Calculated properties

MACE-MPA-0 (machine-learned potential) gives Fe2Pt3PdNi2 (space group #25) (-1.6% uniaxial strain along [001]) an energy difference ΔE with respect to the unstrained lattice of 1.811 meV atom⁻¹ and a stress along the uniaxial loading direction (positive for tension) of -2.569 GPa.
GGA-PBE predicts that Ti2NbN3 (space group #164) (+2.4% biaxial strain in the (0001) plane) has a density of states within about 0.2 eV of the Fermi energy of 0.444 states/eV per atom.